- a free-standing (011) film of 8 cation layers cut from monoclinic (P21/c) Hf0.5Zr0.5O2, Hf and Zr in alternate planes, in-plane lattice relaxed, with areas as cut, bare: r²SCAN+rVV10 (remark: not checked against measurements) average surface M–O_2c bond length 1.97 Å, average Bader charge on surface O atoms bonded to 2 cations -1.21 e, average surface M–O_3c bond length 2.12 Å, average Bader charge on surface O atoms bonded to 3 cations -1.32 e
- a free-standing (101) film of 12 cation layers cut from polar orthorhombic (Pca21) ZrO2, polar axis c, bare, faces named by its polarization as cut: r²SCAN+rVV10 (remark: not checked against measurements; the film left that phase as it relaxed, and what it became depends on the search) average bond length d_avg of O coordinated to 2 metal atoms at the surface with negative polarization charge 2.03 Å, mean Bader charge q_B of oxygen with 2 cation neighbours at the negatively polarised face -1.26 e, average bond length d_avg of O coordinated to 3 metal atoms at the surface with negative polarization charge 2.12 Å, mean Bader charge q_B of oxygen with 3 cation neighbours at the negatively polarised face -1.32 e
- a free-standing (111) film of 5 cation layers cut from rhombohedral (R3) HfO2, indexed on a 5.1 × 5.1 × 5.1 Å cell, bare, faces named by its polarization as cut: r²SCAN+rVV10 (remark: not checked against measurements; the film left that phase as it relaxed, and what it became depends on the search) average bond length of 2-fold coordinated O at the positive polar surface 2.01 Å, mean Bader charge q_B of μ_2-O at the surface on the positive side of the polarization -1.29 e, average bond length of 3-fold coordinated O at the positive polar surface 2.15 Å, mean Bader charge q_B of μ_3-O at the surface on the positive side of the polarization -1.34 e, average bond length of 4-fold coordinated O at the positive polar surface 2.16 Å, mean Bader charge q_B of μ_4-O at the surface on the positive side of the polarization -1.34 e
- a free-standing (111) film of 2 cation layers cut from brookite (Pbca) TiO2, indexed on a 9.2 × 5.4 × 5.1 Å cell, bare: r²SCAN+rVV10 (remark: not checked against measurements) mean cation–O bond length for 2-coordinate O on the lower-vacuum-level side 1.84 Å, mean Bader partial charge of O with cation coordination number 2 at the lower-vacuum-level termination -1.07 e, mean cation–O bond length for 3-coordinate O on the lower-vacuum-level side 1.98 Å, mean Bader partial charge of O with cation coordination number 3 at the lower-vacuum-level termination -1.18 e